Simulation summary

At the r²SCAN+D3(BJ) level, a tetragonal IrIn2O6(001) slab [P42/mnm, #136] (9.8 Å thick) (remark: doubtful: it includes the strain energy of another functional's geometry) shows a surface energy of 1.85 J/m2. At the DFT (LDA) level, the (100) surface of Li2ZrO3 [Cmmm] (4.2 Å film) (remark: doubtful: it includes the strain energy of another functional's geometry) shows a surface energy of 0.91 J/m2. At the BLYP level, a trigonal Cr2Mn(10-10) slab [P-3m1, #164] (10.2 Å thick) (remark: doubtful: it includes the strain energy of another functional's geometry) shows a surface energy of 2.28 J/m2. At the DFT (r2SCAN) level, a L10 FeNi(110) slab [P4/mmm, #123] (3.5 Å thick) (remark: doubtful: it includes the strain energy of another functional's geometry) shows a surface energy of 2.49 J/m2. At the optB88-vdW level, a tetragonal Nb6VPd(100) slab [I4/mmm, #139] (6.9 Å thick) (remark: doubtful: it includes the strain energy of another functional's geometry) shows a surface energy of 2.26 J/m2. According to DFT (r2SCAN), an orthorhombic Ba2AuSe(001) slab [Cmcm, #63] (11.8 Å thick) has a surface energy of 0.60 J/m2. At the DFT (r2SCAN) level, a monoclinic Nb5In2(100) slab [C2/m, #12] (5.0 Å thick) shows a surface energy of 2.00 J/m2. At the DFT (LDA) level, a tetragonal Hf2Nb2Zn(110) slab [I4/mmm, #139] (9.4 Å thick) (remark: doubtful: it includes the strain energy of another functional's geometry) shows a surface energy of 2.12 J/m2. According to HSE12s, a trigonal LiSrZnF6(11-20) slab [P312, #149] (7.7 Å thick) (remark: doubtful: it includes the strain energy of another functional's geometry) has a surface energy of 0.35 J/m2. At the DFT (LDA) level, a tetragonal MnCoNi2(100) slab [I4/mmm, #139] (6.9 Å thick) (remark: doubtful: it includes the strain energy of another functional's geometry) shows a surface energy of 3.31 J/m2. According to hybrid DFT (HSE06), a tetragonal Cu8Sb(100) slab [I4/mmm, #139] (7.8 Å thick) (remark: doubtful: it includes the strain energy of another functional's geometry) has a surface energy of 1.21 J/m2. At the r²SCAN+rVV10+SOC level, a monoclinic Hf4ZrC2N3(110) slab [C2/m, #12] (9.1 Å thick) (remark: doubtful: it includes the strain energy of another functional's geometry) shows a surface energy of 3.58 J/m2. At the rev-vdW-DF2 level, the (100) surface of PtCu3 [I4/mmm] (9.3 Å film) (remark: doubtful: it includes the strain energy of another functional's geometry) shows a surface energy of 1.97 J/m2. At the hybrid DFT (HSE06) level, a tetragonal AgAlO2(110) slab [I-42d, #122] (10.5 Å thick) shows a surface energy of 1.36 J/m2. At the DFT (r2SCAN) level, a cubic HfZrMoIr(110) slab [F-43m, #216] (4.6 Å thick) shows a surface energy of 2.25 J/m2. According to hybrid DFT (HSE06), the (110) surface of Fr3IrF6 [Fm-3m] (13.6 Å film) (remark: doubtful: the cells may differ in a second way, such as a distortion that only some of them made, so their differences needn't come from the stated change) has a surface energy of 0.17 J/m2. At the r²SCAN+SOC level, a tetragonal TiWN(110) slab [I41md, #109] (8.9 Å thick) shows a surface energy of 3.06 J/m2. According to r²SCAN+rVV10, a monoclinic Ti2Mo3(100) slab [C2/m, #12] (6.3 Å thick) (remark: doubtful: it includes the strain energy of another functional's geometry) has a surface energy of 2.76 J/m2. According to rVV10, the (110) surface of monoclinic AlNbO4 [C2/m] (3.6 Å film) (remark: doubtful: it includes the strain energy of another functional's geometry) has a surface energy of 0.90 J/m2. According to DFT (PBEsol), a L-Mg2NF(001) slab (7.5 Å thick) has a surface energy of 0.93 J/m2. According to EAM (force field), a monoclinic Al2Cu(010) slab [P21/m, #11] (8.4 Å thick) has a surface energy of 1.27 J/m2. According to DFT (PBEsol), the (110) surface of Mg3Sc4Hf [P4/mmm] (4.5 Å film) has a surface energy of 1.16 J/m2. At the PET-OMat-S (machine-learned potential) level, the (010) surface of CsK2Br3 [Immm] (10.3 Å film) shows a surface energy of 0.08 J/m2. At the DFT (PBEsol) level, a monoclinic Au8InSn2(001) slab [C2/m, #12] (12.9 Å thick) shows a surface energy of 0.60 J/m2.